DFT results

* Mo diffusion along the Σ7 (21-30)[0001] symmetric tilt grain boundary in hcp Ru: RPBE (remark: the same calculation in r2SCAN missed its lab check; may depend on the cell's width) Mo interstitial(cy) migration barrier along [0001] 1.17 eV, Mo interstitial(cy) migration barrier along [4-510] 3.47 eV